First-principles data

DFT-r2SCAN run on CoPd4Zn in P4/mmm, at 3 GPa (remark: doubtful: the cell isn't fully relaxed) finished: net magnetic moment μ = 0.48 μ_B/atom
PBEsol+SOC run on MnCo2Ga3 in P4/mmm finished: net magnetic moment μ = 0.42 μ_B/atom
PBEsol+SOC run on RuIr2Co in Pmmm, spins parallel (remark: doubtful) finished: net magnetic moment μ = 0.24 μ_B/atom
DFT-r2SCAN run on MnFePtCo in Imm2, -2.4% uniaxial strain along [100] finished: net magnetic moment μ = 0.00 μ_B/atom